orthorhombic AuInO (Cmme) / r²SCAN+D3(BJ) / average volume per atom 19.8 Å³ per atom